{"formula": "a-SiCN:H with 39 at.% H (modeled as Si36N22C28H54)", "case": "reaction Si-N + H2S → Si-SH + H-N of one molecule with one Si-N bond, mean over 3 typical bonds", "xc": "rev-vdW-DF2 on r2SCAN+rVV10 geometries", "remark": "barely checked against measurements; the glass is a bond-switching model; probably about 0.2 eV too low, to judge by coupled cluster on molecules; many such bonds gave no path; at some sites the attacked bond doesn't fully break; at some sites it includes a lasting rearrangement of the glass", "saddle-point energy (isolated molecule + pristine glass taken as zero) [eV]": 1.53}
{"formula": "V–O bond cleavage in VO(OH)2-OVO(OH)2 (a cluster model of V2O5) by F⁻ in aqueous solution", "case": "3 further explicit waters, etchant at 1 mol/L, a path on which the metal first binds the new group", "xc": "LC-ωPBE-D3(BJ)/SMD//B3LYP-D4", "remark": "this method missed its lab check; the change with temperature is unreliable; the metal has fewer neighbors than in many solids, so may react far more easily than its film; the metal may hold too few waters; ωB97M-V's barriers on metals are below measured ones; forms with a further bridge, which can be much lower, were left out", "lg(k/s⁻¹) per bond from Eyring theory at 80 °C and c(etchant) = 1 mol/L": 5.2}
{"formula": "Si(111), with one OH on each top Si atom", "case": "etch step (*Si)3Si(OH) + HBr(g) → (*Si)3SiBr + H2O(g) (HBr replacing OH), 1.15 nm² cell", "xc": "HSE06-D3(BJ)//r2SCAN+rVV10 with a CCSD(T) cluster correction", "remark": "not checked against measurements", "reaction energy from separated reactants to separated products [eV]": -0.34, "energy change on forming the adsorbed products from the separated reactants [eV]": -0.49, "energy required to desorb the volatile reaction product [eV]": 0.14}
{"formula": "Lu2Au", "sg": "Pnma", "case": "r2SCAN structure, axes b < a < c", "xc": "r2SCAN + Boltzmann transport with a constant relaxation time", "remark": "this method missed its lab check on Hall coefficients for a constant mean free path; the mean Hall coefficient's sign depends on the scattering that is assumed", "ordinary RH at 295 K (H ∥ a, low-field limit, negative if electron-like) [×10⁻¹⁰ m³/C]": 10.9, "ordinary Hall effect (OHE) coefficient in a weak b-axis magnetic field at 295 K (negative for electrons) [×10⁻¹⁰ m³/C]": -20.7, "low-field ordinary RH (295 K, H ∥ c) [×10⁻¹⁰ m³/C]": 8.80, "directional mean of the ordinary Hall coefficient for ωcτ ≪ 1 at 295 K (RH < 0 for electrons) [×10⁻¹⁰ m³/C]": -0.336}
{"formula": "Si-Ge bond breaking by acid hydrolysis (H3O⁺, aqueous) in the SiH2(GeH3)-GeH3 cluster model of SiGe", "case": "3 further explicit waters, etchant at 1 mol/L, direct path with no adduct", "xc": "ωB97M-V/SMD//B3LYP-D4", "remark": "this method missed its lab check; probably too high, as the hydronium must stay beside the bond", "electronic complexation energy (reactant complex minus separated reactants) [kJ/mol]": -24.2, "electronic energy of the transition state relative to the separated reactants (Si-O forms, Si-Ge breaks and 2 H transfers) [kJ/mol]": 107.1, "electronic energy of the exit-channel complex relative to the separated-reactant asymptote [kJ/mol]": -61.5}
{"formula": "SiO2 on Si0.75Ge0.25(110) biaxially strained to the Si lattice constant", "case": "Si atom (bonded to 1 H at 1.46 Å and 3 O at 1.60 to 1.63 Å; 4.3 Å into the amorphous SiO2 from the interface) in a stack", "xc": "r2SCAN ΔSCF on HSE06 geometries", "remark": "atoms' shifts narrowly missed their lab check; one small model of the interface; the frozen core made Si's shifts 12% too large in test molecules; includes this model's interface dipole", "ΔEB(Si 2p) referenced to the average line position inside the Si0.75Ge0.25 [eV]": 3.22}
{"formula": "α-quartz GeO2", "sg": "P3121", "case": "N_O, charge +1, spin 1, about C1 symmetry", "xc": "HSE06", "remark": "a lower, rearranged state exists", "net unpaired spin on all germanium atoms combined [electrons]": -0.01, "net unpaired spin on all nitrogen atoms combined [electrons]": 1.84, "net unpaired spin on all oxygen atoms combined [electrons]": 0.17}
{"formula": "ZrO2:(Sc,Ta) in the polar Pca2₁ phase, on 3.12% and 3.12% of cation sites respectively", "case": "stress-free, one quasi-random Zr30ScTaO64 cell, single domain, axis 1 the long one and 3 along the polarization as counted from fluorite", "xc": "LDA", "remark": "not checked against measurements", "piezoelectric modulus d33 [pm/V]": -3.4, "piezoelectric modulus d31 [pm/V]": -0.9, "piezoelectric modulus d32 [pm/V]": -2.8, "piezoelectric modulus d15 [pm/V]": -2.1, "piezoelectric modulus d24 [pm/V]": 8.9, "d33,f with in-plane substrate clamping, along c [pm/V]": -4.70}
{"formula": "CaPd2Si2", "sg": "I4/mmm", "case": "r2SCAN structure", "xc": "r2SCAN + SOC", "ballistic-limit conductance per cross-sectional area, current crossing the (001) plane [×10¹⁵ S/m²]": 0.611, "ballistic-limit conductance per cross-sectional area, current crossing the (100) plane [×10¹⁵ S/m²]": 0.675, "ballistic-limit conductance per cross-sectional area, current crossing the (110) plane [×10¹⁵ S/m²]": 0.661, "ballistic-limit conductance per cross-sectional area, current crossing the (101) plane [×10¹⁵ S/m²]": 0.677, "ballistic-limit conductance per cross-sectional area, current crossing the (111) plane [×10¹⁵ S/m²]": 0.674}
{"formula": "capacitor at V = 0 (film: wurtzite ZnO (0001), both electrodes: CoSi2 (111) with Si termination)", "case": "8 cation planes thick, fluorite-type CoSi2 strained to fit the film, abrupt single-domain model", "xc": "PBEsol with a finer k-mesh on r2SCAN+rVV10 geometries", "remark": "the same calculation in HSE06 missed its lab check; an electrode reconstructed; carriers spilled into the film in r2SCAN+rVV10, so barriers and fields reflect a pinned band edge, not the interface", "electron barrier height for polarization directed away from the interface [eV]": -1.18, "electron barrier height for polarization directed toward the interface [eV]": -0.29, "p-type SBH (polarization away from the interface) [eV]": 1.88, "EF − EV at the interface that the polarisation points towards [eV]": 1.00}
{"formula": "clean (001)-oriented C54 TiSi2 surface", "case": "Cl atom (bonded to Hf) of intact adsorbed HfCl4, coverage 0.64 per nm²", "xc": "RPBE ΔSCF on r2SCAN+rVV10 geometries", "remark": "not checked against measurements; the thin slab distorts; the surface is metastable, as it has a lower form; partly dissociated, with a bond stretched by over 18%", "Cl 2p3/2 binding energy shift relative to Cl bonded to Hf in gas-phase HfCl4 (work function of the adsorbate-free surface added) [eV]": -3.91}
{"formula": "Si3N4 on the polar faces of GaN", "case": "N atom (bonded to 3 Si at 1.66 to 1.78 Å; 2.6 Å from the defect's centre; 4.5 Å into the amorphous Si3N4 from the interface at the Ga face (0001) of GaN) at an N vacancy (charge +1; 5.5 Å into the amorphous Si3N4 from the interface at the Ga face (0001) of GaN) in a stack", "xc": "HSE06 ΔSCF", "remark": "atoms' shifts narrowly missed their lab check; one small model of the interface; includes this model's interface dipole", "N 1s binding energy shift referenced to the average in the interior of defect-free GaN [eV]": 0.05}
{"formula": "pseudomorphic Al on Au(110)", "xc": "rev-vdW-DF2", "remark": "the same calculation in r2SCAN+rVV10 missed its lab check on wetting; includes a change of the substrate itself; a form with a torn or sheared substrate is lower", "energy per atom to add ML 1, referenced to strain-free bulk metal (negative if wetting) [eV]": -0.80, "ΔEf (ML 2) per atom vs. unstrained bulk metal [eV]": 0.13, "first-monolayer wetting energy per unit area relative to the bulk metal (negative = wetting) [J/m²]": -1.06, "monolayer binding energy per adatom, relative to atoms in vacuum, for the first ML (> 0 if bound) [eV]": 4.15, "energy per atom for the first ML to go subsurface, under the outermost substrate layer [eV]": -0.11}
{"formula": "pair of neutral Li and Mn atoms in vacuum", "case": "lowest electronic state found, classical scattering by the repulsive part of the potential, by centre-of-mass energy", "xc": "scalar-relativistic LDA", "remark": "not checked against measurements", "transport cross-section σtr at E = 100 eV [Å²]": 1.46, "transport cross-section σtr at E = 300 eV [Å²]": 0.728, "transport cross-section σtr at E = 1000 eV [Å²]": 0.296, "transport cross-section σtr at E = 3000 eV [Å²]": 0.111}
{"formula": "Si(100) (bare, buckled dimers, p(2×2)) vs. Al2O3 (amorphous, 7.2 OH nm⁻²)", "case": "initial uptake of SiH3Cl with no inhibitor, precursor at 10 Pa", "xc": "transition-state theory on rev-vdW-DF2//r2SCAN+rVV10 (no better than guessing on published processes)", "remark": "this method missed its lab check on sticking probabilities; first steps on ideal surfaces, not a film's selectivity; one patch of a glass that a learned potential made; the slab has a lower form; this approach missed its lab check on selectivity; uptake on Al2O3 may be too high", "common logarithm of the uptake rate on bare Si normalized to that on Al2O3 at 400 °C": 1.9, "common logarithm of the uptake rate on bare Si normalized to that on Al2O3 at 500 °C": 1.6}
{"formula": "the gas-phase dissociative ionization e⁻ + Bi(NH2)2 → Bi(NH2)⁺ + NH2 + 2 e⁻", "xc": "B2GP-PLYP-D3(BJ)//ωB97X-D3(BJ)", "remark": "not checked against measurements", "Eth (thermochemical, 0 K) [eV]": 9.21}
{"formula": "gas-phase reaction Cu(dmap)2 + H2 → CuH(dmap) + Hdmap", "case": "dmap: 1-dimethylamino-2-propoxo", "xc": "ωB97M-V//PBE0-D3(BJ)", "remark": "not checked against measurements", "reaction enthalpy ΔHr at T = 298 K [kJ/mol]": 122.8, "Gibbs free energy of reaction at 298 K and 1 bar [kJ/mol]": 95, "Gibbs free energy of reaction at 500 K and 1 bar [kJ/mol]": 75, "Gibbs free energy of reaction at 700 K and 1 bar [kJ/mol]": 57}
{"formula": "hydroxylated monoclinic ZrO2(-111), with 4.5 bridging OH per nm²", "case": "reaction O-H* + O-Zr(NMe2)3* → (O)2Zr(NMe2)2* + HNMe2 (later ligand exchange; following O-H* + Zr(NMe2)4 → O-Zr(NMe2)3* + HNMe2; the grafted Zr is bonded to two O of the surface), 1.33 nm² cell", "xc": "ωB97M-V//r2SCAN+rVV10", "remark": "r2SCAN+rVV10 missed its lab check on barriers", "barrier height [eV]": 1.39, "reverse barrier from the adsorbed products [eV]": 0.66}
{"formula": "the gas-phase dissociative electron attachment e⁻ + PH(iPr) → P(iPr) + H⁻", "xc": "B2GP-PLYP-D3(BJ)//ωB97X-D3(BJ)", "remark": "not checked against measurements", "Eth (thermochemical, 0 K) [eV]": 2.64}
{"formula": "ScAl3", "sg": "Pm-3m", "case": "Na solute, rich limits set by the pure elements or spontaneous vacancies, ignoring other compounds", "xc": "PBEsol on r2SCAN geometries", "remark": "the same calculation in r2SCAN missed its lab check", "equilibrium activation energy for diffusion by the Al vacancy mechanism, relative to its most stable site (Al-rich limit) [eV]": 3.61, "equilibrium activation energy for diffusion by the Al vacancy mechanism, relative to its most stable site (Sc-rich limit) [eV]": 1.93}
{"formula": "scission of CH2CH* into C2H2* and H* on the (011) face of PtSi terminated by Si (axes b < a < c)", "xc": "rev-vdW-DF2", "remark": "not checked against measurements", "reaction energy for separately adsorbed reactants and products [eV]": -0.04}
{"formula": "bcc-Mo(110)/rs-TiN(111)/bcc-Mo(110) with an Ti-terminated, 7-atomic-layer TiN film", "case": "listed from the bottom up, matched at 10:9:10 surface cells, strained by up to 0.9%, close-packed rows parallel", "xc": "PBEsol", "remark": "the same calculation in r2SCAN missed its lab check; an idealized interface", "W_adh (TiN/upper Mo) [J/m²]": 5.21}
{"formula": "porous low-k organosilicate glass (SiCOH) with two methyl groups per three Si atoms (simulated as Si27C18O45H54)", "case": "one triplet O2 molecule, at one cell's lowest site, centred 2.64 Å from the nearest atom of the undisturbed glass, closest contact O to H 2.70 Å", "xc": "rev-vdW-DF2 on r2SCAN+rVV10 geometries", "remark": "not checked against measurements; the glass is a bond-switching model; the search can miss sites where the gas takes an electron or reacts", "binding energy of the dissolved species in the host (free gas as zero, negative if bound) [eV]": -0.19}
{"formula": "polar o-ZrO2 with 6.25% of the cations replaced by Y and 1.56% of the O sites left vacant as compensation", "case": "clamped to the polar phase's (111) plane at -3% biaxial strain, in its own lowest orientation, one quasi-random Zr30Y2O63 cell", "xc": "r²SCAN", "remark": "not checked against measurements", "shortest lattice parameter of the pseudocubic cell [angstrom]": 5.053, "pseudocubic lattice parameter bpc, with apc ≤ bpc ≤ cpc [angstrom]": 5.090, "length of the longest pseudocubic cell edge [angstrom]": 5.222}
{"formula": "bare copper(111)", "case": "reaction Mo(NMe2)4 → Mo(NMe2)3* + NMe2* (Mo(NMe2)4 = tetrakis(dimethylamido)molybdenum), 0.88 nm² cell, gas at 10 Pa", "xc": "transition-state theory on optB88-vdW//r2SCAN+rVV10", "remark": "r2SCAN+rVV10 missed its lab check on sticking probabilities; crowded by its periodic images; the product can fall back, so it assumes a further step that takes 1 s; the saddle may be that of another motion", "log10 of the net turnover frequency in s⁻¹ at 150 °C, neglecting competing reactions": 1.6, "log10 of the net turnover frequency in s⁻¹ at 250 °C, neglecting competing reactions": -1.8, "log10 of the net turnover frequency in s⁻¹ at 350 °C, neglecting competing reactions": -4.1, "log10 of the net turnover frequency in s⁻¹ at 450 °C, neglecting competing reactions": -5.7}
{"formula": "amorphous In-Ga-Zn oxide (In:Ga:Zn = 4:1:1)", "case": "Ga atom (neighbours O at 1.87, 1.90, 1.92 and 2.01 Å; H at 1.78 Å; nearest metal Ga at 3.13 Å; 1.78 Å from the defect) at an O vacancy holding one H (charge -1; as H on metal; the missing O was bonded to 1 In and 2 Ga; nearest metals Zn at 1.7 Å, In at 1.8 Å, In at 2.3 Å, In at 2.4 Å and Ga at 3.5 Å)", "xc": "r²SCAN", "remark": "not checked against measurements; a learned potential made the glass; metals trap two of the electrons, and in HSE06 such forms are almost never as stable as charge +1; without the cell's charged background, about 0.2 eV higher per unit of positive charge; with the core hole its sign may differ", "Ga 1s XPS binding energy shift (initial-state approximation) referenced to the mean of all Ga sites in the defect-free film [eV]": 0.07, "Ga 1s BE shift (initial state only, same atom, defective minus pristine) [eV]": 0.22}
{"formula": "shorted metal-ferroelectric-metal structure of Pca2_1 Hf0.5Zr0.5O2(001) with Mo(110) as top and bottom electrodes", "case": "8 cation planes thick, ordered alloy, bcc Mo strained to fit the film, abrupt single-domain model, polarization counted from cubic fluorite, with La in place of all the outermost cations and 1/2 O removed for each outermost cation at its top interface, polarized away from the top interface", "xc": "PBEsol on r2SCAN+rVV10 geometries", "remark": "not checked against measurements", "shift in the top-electrode electron injection barrier, referenced to the stoichiometric interface [eV]": 0.60}
{"formula": "substrate-free Hf0.5Zr0.5O2 film with a thickness of 12 cation layers, cut parallel to the (001) plane of the polar Pca21 crystal", "case": "polar axis c, Hf and Zr in alternate planes, 1×2 cell, with 1 × (O²⁻ added on the positive face and O²⁻ taken off on the negative face) per 53 Å² cell", "xc": "PBEsol on r2SCAN+rVV10 geometries", "remark": "not checked against measurements", "γ_surf (mean of both faces) [J/m²]": 1.83, "E − E(bulk monoclinic P21/c) [meV per cation]": 308.1, "ΔE_bulk of the parent phase relative to the m-phase (P21/c) [meV per cation]": 55.8, "vacuum level on the side the polarization points toward minus that on the opposite side [eV]": -0.24}
{"formula": "palladium atom replacing platinum in a free-standing 1T-PtS2 monolayer", "xc": "HSE06", "remark": "a hybrid suits the metal reservoir poorly; a lower bound, as the guest's own compounds aren't counted; not checked against measurements", "neutral defect formation energy (Pt-rich, Pd from fcc Pd) [eV]": 0.80, "neutral defect formation energy (S-rich, Pd from fcc Pd) [eV]": -0.64}
{"formula": "Si-N scission by HF (aqueous, H-rich nitride or polysilazane cluster model SiH(NH2)2-NHSiH3)", "case": "3 further explicit waters, etchant at 1 mol/L, associative path", "xc": "PBE0-D3(BJ)/SMD//B3LYP-D4", "remark": "this method missed its lab check", "complexation free energy at 25 °C (reactant complex minus separated reactants) [kJ/mol]": 3.1, "activation free energy from the separated reactants to the first transition state (Si–F bond formation) at 25 °C [kJ/mol]": 16.2, "Gibbs free energy at 25 °C of adduct intermediate Int1 referenced to the infinitely separated reactants [kJ/mol]": -47.7, "Gibbs free energy change from the separated reactants to the second intermediate, an adduct, at 25 °C [kJ/mol]": -4.7, "G_rel of TS3 (Si–O formation + H transfer, 25 °C, zero at isolated reactants) [kJ/mol]": 13.9, "relative Gibbs energy of intermediate 3 (adduct, 25 °C, separated reactants = 0) [kJ/mol]": -59.8}
{"formula": "tin-containing Σ = 13 (510)[001] symmetrical tilt boundary in body-centred cubic Mo", "case": "substituting for Mo, 1.32 solute atoms per nm²", "xc": "r2SCAN + Landauer transport", "remark": "this method missed its lab check on pure metals' clean boundaries; may not be converged", "segregation-induced change in GB specific resistance [fΩ m²]": 0.204, "Sharvin-corrected specific resistance [fΩ m²]": 0.792, "average reflection probability R [%]": 49.4, "Landauer–Büttiker conductance per unit area [×10¹⁵ S/m²]": 0.6240}
{"formula": "gadolinium-doped wurtzite Al0.67Sc0.33N (4.17% of cation sites)", "case": "stress-free, one quasi-random Al30Sc16Gd2N48 cell, uniform polarization reversal through the layered hexagonal structure", "xc": "r²SCAN", "Ps = ΔP/2 along the c axis [μC cm⁻²]": 107.2}